We ran HSE06 on NbS2Br2 [C2/m] and found that its calculated least direct gap is 2.35 eV.
We ran r2SCAN on Ti4Cu3 [P6/mmm] and found that its net moment is 0.00 μB per atom.
When CaPt₂Ge₂ [I4/mmm] is calculated with r2SCAN, from the optical spectrum, the plasma energy of the free electrons is 5.61 eV.
When MoRhB [Pnma] is calculated with r2SCAN, from the optical spectrum, the plasma energy of the free electrons is 2.99 eV.
When BeICl [Cmmm] (temperature: 300, bands: hse06, carriers: holes, doping: 19) is calculated with r2SCAN's bands fitted to HSE06's (with spin-orbit coupling), the band gap of the bands used, in HSE06 with spin-orbit coupling is 5.15 eV.
We ran r2SCAN on AgAsS [Pnma] and found that its energy of formation is -0.12 eV per atom.
We ran HSE06 on RbNaSnO₃ [C2/c] and found that its calculated least direct gap is 3.79 eV.
We ran r2SCAN+D4 on Al₂CF₂ [P3m1] and found that its density is 3.25 g/cm³ and its energy above competing phases is 502 meV/atom.